First-principles data

Task: estimate the r²SCAN+SOC result for triclinic Ba7LaBi2Se4 (P1) (distant pair).
Answer: average DOS within approximately ±0.4 eV of the Fermi level 0.699 states/eV per atom

Task: estimate the MGGAC result for Te_{S} (site 1 of 2) in rhombohedral Sc8As3SeS4 (R-3m) (1/8 substitution).
Answer: average DOS within approximately ±0.4 eV of the Fermi level 0.427 states/eV per atom

Task: estimate the DFT-HSE06 result for orthorhombic Ti13Si3 (Pmm2).
Answer: average DOS within approximately ±0.4 eV of the Fermi level 0.660 states/eV per atom

Task: estimate the r²SCAN+D4 result for EuGe2-type BaSi2.
Answer: average DOS within approximately ±0.4 eV of the Fermi level 0.297 states/eV per atom

Task: estimate the r²SCAN+SOC result for trigonal ordered Ba0.25Ca0.75Al2 (P3m1).
Answer: average DOS within approximately ±0.4 eV of the Fermi level 0.461 states/eV per atom

Q: What does HSE03 give for I substituting for Se in Sc5CSe4 (I4/m) (1 in 12)?
A: The average DOS within approximately ±0.4 eV of the Fermi level is 0.427 states/eV per atom.

Task: estimate the DFT (LDA) result for orthorhombic Zr2PdPt3Si4 (C222).
Answer: average DOS within approximately ±0.4 eV of the Fermi level 0.552 states/eV per atom

Q: What does DFT-PBEsol give for Cd_{Ga} in tetragonal Y2Rh3GaGe4 (P-4m2) (1/4 substitution)?
A: The average DOS within approximately ±0.4 eV of the Fermi level is 0.478 states/eV per atom.

Q: What does DFT-r2SCAN give for hexagonal In2TaNbN4 (P-6m2)?
A: The average DOS within approximately ±0.4 eV of the Fermi level is 0.058 states/eV per atom.

Q: What does DFT-PBEsol give for Pt3NiAl4 (P4/mmm)?
A: The average DOS within approximately ±0.4 eV of the Fermi level is 0.399 states/eV per atom.

Task: estimate the LAK result for Cd_{Ca} in trigonal ordered Sr0.5Ca0.5Si2 (P-3m1) (1/4 substitution).
Answer: average DOS within approximately ±0.4 eV of the Fermi level 0.176 states/eV per atom

Task: estimate the DFT-PBEsol result for Ga_{C} in rhombohedral B6C (R-3m) (1/8 substitution).
Answer: average DOS within approximately ±0.4 eV of the Fermi level 0.080 states/eV per atom

Task: estimate the DFT-PBEsol result for neutral F_{i} in rhombohedral CrMn3S6 (R-3) (30 atoms per supercell).
Answer: average DOS within approximately ±0.4 eV of the Fermi level 0.561 states/eV per atom, spin polarisation near the Fermi level -18.00 %, total magnetization of the cell 15.74 μ_B and maximum local spin moment 2.614 μ_B

Q: What does HSEsol give for O_{N} (site 2 of 2) in triclinic MgSc3N (P1) (1/6 substitution)?
A: The average DOS within approximately ±0.4 eV of the Fermi level is 0.588 states/eV per atom.

Q: What does DFT (LDA) give for tetragonal RuCo2Ni (P4/mmm)?
A: The average DOS within approximately ±0.4 eV of the Fermi level is 1.664 states/eV per atom, the spin polarisation near the Fermi level is -8.38 % and the maximum local spin moment is 1.203 μ_B.

Q: What does DFT-PBEsol give for neutral Rh_{Ir} in tetragonal Ir4Rh5 (I4/mmm) (27 atoms per supercell)?
A: The average DOS within approximately ±0.4 eV of the Fermi level is 1.131 states/eV per atom.

Task: estimate the rev-vdW-DF2 result for hexagonal LaRu (P6_3/mmc) (remark: doubtful).
Answer: average DOS within approximately ±0.4 eV of the Fermi level 0.596 states/eV per atom

Task: estimate the DFT-PBEsol result for Hf2N (P-3m1).
Answer: average DOS within approximately ±0.4 eV of the Fermi level 0.675 states/eV per atom, VRH shear modulus G 90.52 GPa, isotropic Young's modulus in the Voigt–Reuss–Hill (VRH) scheme 233.3 GPa, C11 360.1 GPa, C12 76.41 GPa and C13 105.6 GPa

Q: What does DFT-PBEsol give for rhombohedral Au3InSnBi (R3)?
A: The average DOS within approximately ±0.4 eV of the Fermi level is 0.417 states/eV per atom.

Task: estimate the BEEF-vdW result for monoclinic Ru3PtPd2Si3 (Pm).
Answer: average DOS within approximately ±0.4 eV of the Fermi level 0.696 states/eV per atom

Q: What does v2-sregTM give for monoclinic In6N2P3Sb (Pm)?
A: The average DOS within approximately ±0.4 eV of the Fermi level is 0.095 states/eV per atom.

Task: estimate the r²SCAN+rVV10 result for Ti_{Sc} in cubic LaScAl2 (Fm-3m) (1/8 substitution).
Answer: average DOS within approximately ±0.4 eV of the Fermi level 0.551 states/eV per atom

Q: What does OFR2 give for Ni_{Zn} in tetragonal Ti2RuZn (P4/mmm) (1/8 substitution)?
A: The average DOS within approximately ±0.4 eV of the Fermi level is 0.624 states/eV per atom.

Q: What does r²SCAN-L give for Pb substituting for As in Ba2Pt6GeAs (R-3m) (1 in 4)?
A: The average DOS within approximately ±0.4 eV of the Fermi level is 0.382 states/eV per atom.